DFT results

transition-state theory on rev-vdW-DF2//r2SCAN+rVV10 run on bare W(110) slab, reaction [C5H4N]* + HfCp2Me2 → Me* + [C5H4N]Hf(C5H5)2Me* (HfCp2Me2 = bis(cyclopentadienyl)dimethylhafnium) at a full inhibitor layer of pyridine (bound by pyridine → C5H4N* + ½ H2; 4.7 per nm²), less one molecule per cell,, 1.48 nm² cell, gas at 10 Pa (remark: not checked against measurements; from a constrained structure, not a true saddle; the product can fall back, so it assumes a further step that takes 1 s; with estimated vibrations) finished: log10 of the net rate per site in s⁻¹, ignoring competing reactions (150 °C) = -14.7, log10 of the net rate per site in s⁻¹, ignoring competing reactions (250 °C) = -14.4, log10 of the net rate per site in s⁻¹, ignoring competing reactions (350 °C) = -14.7
transition-state theory on r2SCAN+rVV10 run on amorphous SiO2 with 4.1 OH per 100 Å² of surface, reaction [C8H10O2Si]H* + RuO4 → [C8H10O2Si]ORuO2(OH)* at a full inhibitor layer of trimethoxy(phenyl)silane (bound by SiPh(OMe)3 + H* → SiC8H11O2* + CH4O; 2.1 per nm²), less one molecule per cell,, 1.45 nm² cell, gas at 10 Pa (remark: not checked against measurements; a lower path may exist; one patch of a glass that a learned potential made; the reference layer relaxed to a lower form; the slab has a lower form; with estimated vibrations) finished: log10 of the net rate per site in s⁻¹, ignoring competing reactions (150 °C) = -5.1, log10 of the net rate per site in s⁻¹, ignoring competing reactions (250 °C) = -4.1, log10 of the net rate per site in s⁻¹, ignoring competing reactions (350 °C) = -3.4
transition-state theory on rev-vdW-DF2//r2SCAN+rVV10 run on amorphous Si3N4 film surface with NH2 and NH site densities of 4.3 and 4.3 nm⁻², respectively, reaction N-H* + MoO2Cl2 → N-MoO2Cl* + HCl at a full inhibitor layer of 1,2-ethanedithiol (bound by ethanedithiol + NH2* → C2H5S2* + NH3; 3.4 per nm²), 1.16 nm² cell, gas at 10 Pa (remark: not checked against measurements; its edge-sharing tetrahedra may be unusually reactive; one patch of a glass that a learned potential made; the reference layer relaxed to a lower form; the slab has a lower form; with estimated vibrations) finished: log10 of the net rate per site in s⁻¹, ignoring competing reactions (250 °C) = -8.5, log10 of the net rate per site in s⁻¹, ignoring competing reactions (400 °C) = -6.8, log10 of the net rate per site in s⁻¹, ignoring competing reactions (550 °C) = -5.6
transition-state theory on ωB97M-V//r2SCAN+rVV10 run on amorphous Al2O3 with 7.2 OH per 100 Å² of surface, reaction O-H* + AlMe2(OiPr) → O-AlMe(OiPr)* + CH4 (AlMe2(OiPr) = isopropoxodimethylaluminium) at a full inhibitor layer of aniline (bound by aniline + OH* → C6H6N* + H2O; 4.5 per nm²), less one molecule per cell,, 1.11 nm² cell, gas at 10 Pa (remark: not checked against measurements; an unconfirmed saddle; one patch of a glass that a learned potential made; other bonds change too; the slab has a lower form; with estimated vibrations) finished: log10 of the net rate per site in s⁻¹, ignoring competing reactions (150 °C) = 0.2, log10 of the net rate per site in s⁻¹, ignoring competing reactions (250 °C) = -1.1, log10 of the net rate per site in s⁻¹, ignoring competing reactions (350 °C) = -2.0
transition-state theory on r2SCAN+rVV10 run on amorphous HfO2 with 6.7 OH per 100 Å² of surface, reaction PH3 → PH2* + H* (with the H going to the surface's O), 1.19 nm² cell, gas at 10 Pa (remark: this method missed its lab check on sticking probabilities; one patch of a glass that a learned potential made; other bonds change too; the product can fall back, so it assumes a further step that takes 1 s) finished: log10 of the net rate per site in s⁻¹, ignoring competing reactions (150 °C) = -13.1, log10 of the net rate per site in s⁻¹, ignoring competing reactions (250 °C) = -12.9, log10 of the net rate per site in s⁻¹, ignoring competing reactions (350 °C) = -12.7, log10 of the net rate per site in s⁻¹, ignoring competing reactions (450 °C) = -12.6
transition-state theory on optB88-vdW//r2SCAN+rVV10 run on bare Cu(111) slab, reaction SiH(NMe2)3 → Si(NMe2)3* + H* (SiH(NMe2)3 = tris(dimethylamino)silane), 0.88 nm² cell, gas at 10 Pa (remark: r2SCAN+rVV10 missed its lab check on sticking probabilities; assumes that the H is carried off) finished: log10 of the net rate per site in s⁻¹, ignoring competing reactions (150 °C) = 4.3, log10 of the net rate per site in s⁻¹, ignoring competing reactions (250 °C) = 3.7, log10 of the net rate per site in s⁻¹, ignoring competing reactions (350 °C) = 2.9, log10 of the net rate per site in s⁻¹, ignoring competing reactions (450 °C) = 2.2
transition-state theory on optB88-vdW//r2SCAN+rVV10 run on bare Mo(110) slab, reaction MoCl5 → MoCl5* (between the inhibitors) at a full inhibitor layer of butanethiol (bound by BuSH → C4H9S* + ½ H2; 5.9 per nm²), less one molecule per cell,, 1.54 nm² cell, gas at 10 Pa (remark: not checked against measurements; from a constrained structure, not a true saddle; the adsorbed precursor is ionized, so this holds only at about one per cell; the inhibitors move aside, over an unknown barrier; the top may be a constrained point on the way into the layer; with estimated vibrations) finished: log10 of the net rate per site in s⁻¹, ignoring competing reactions (250 °C) = 4.1, log10 of the net rate per site in s⁻¹, ignoring competing reactions (400 °C) = 4.1, log10 of the net rate per site in s⁻¹, ignoring competing reactions (550 °C) = 4.0
transition-state theory on rev-vdW-DF2//r2SCAN+rVV10 run on bare Ru(0001) slab, reaction HfCp(NMe2)3 → C11H22HfN3* + H* (by C-H scission; HfCp(NMe2)3 = (cyclopentadienyl)tris(dimethylamido)hafnium) at a full inhibitor layer of 3-hexyne (bound by hexyne → C6H9* + ½ H2; 3.2 per nm²), 1.57 nm² cell, gas at 10 Pa (remark: not checked against measurements; a product has no bond to the surface, and might desorb; assumes that the H is carried off; with estimated vibrations) finished: log10 of the net rate per site in s⁻¹, ignoring competing reactions (150 °C) = -20.3, log10 of the net rate per site in s⁻¹, ignoring competing reactions (250 °C) = -17.8, log10 of the net rate per site in s⁻¹, ignoring competing reactions (350 °C) = -16.0
transition-state theory on ωB97M-V//r2SCAN+rVV10 run on amorphous Ta2O5 with 4.7 OH per 100 Å² of surface, reaction Ru(tmm)(CO)3 → Ru(tmm)(CO)2* + CO (Ru(tmm)(CO)3 = tricarbonyl(trimethylenemethane)ruthenium) at a full inhibitor layer of (dimethylamino)trimethylsilane (bound by SiMe3(NMe2) + H* → SiC3H9* + C2H7N; 3.9 per nm²), less one molecule per cell,, 1.27 nm² cell, gas at 10 Pa (remark: not checked against measurements; one patch of a glass that a learned potential made; the slab has a lower form; with estimated vibrations) finished: log10 of the net rate per site in s⁻¹, ignoring competing reactions (150 °C) = -17.6, log10 of the net rate per site in s⁻¹, ignoring competing reactions (250 °C) = -14.4, log10 of the net rate per site in s⁻¹, ignoring competing reactions (350 °C) = -12.2
transition-state theory on r2SCAN+rVV10 run on bare (100) face of TiN, reaction [C2HN3]H* + RuO4 → [C2HN3]ORuO2(OH)* at a full inhibitor layer of 1,2,4-triazole (bound by triazole → C2H2N3* + ½ H2; 5.6 per nm²), 1.78 nm² cell, gas at 10 Pa (remark: not checked against measurements; with estimated vibrations) finished: log10 of the net rate per site in s⁻¹, ignoring competing reactions (150 °C) = -12.0, log10 of the net rate per site in s⁻¹, ignoring competing reactions (250 °C) = -9.7, log10 of the net rate per site in s⁻¹, ignoring competing reactions (350 °C) = -8.1
transition-state theory on optB88-vdW//r2SCAN+rVV10 run on H-passivated Si(100)-2×1 with each dimer atom bonded to one H, reaction Si-H* + RuCpEt(CO)2 → Si-Et* + RuH(C5H5)(CO)2 (RuCpEt(CO)2 = dicarbonyl(cyclopentadienyl)(ethyl)ruthenium), 1.18 nm² cell, gas at 10 Pa (remark: r2SCAN+rVV10 missed its lab check on sticking probabilities; a lower path may exist; with estimated vibrations) finished: log10 of the net rate per site in s⁻¹, ignoring competing reactions (150 °C) = -17.6, log10 of the net rate per site in s⁻¹, ignoring competing reactions (250 °C) = -14.4, log10 of the net rate per site in s⁻¹, ignoring competing reactions (350 °C) = -12.2, log10 of the net rate per site in s⁻¹, ignoring competing reactions (450 °C) = -10.6